Calculated properties

YAG (Al5Y3O12) (Ia-3d), interstitial Al by the study of a defect in DD-RSH-CAM (with r2SCAN's lattice and size correction) -> deepest defect level from the nearest band edge (DD-RSH-CAM) 1.65 eV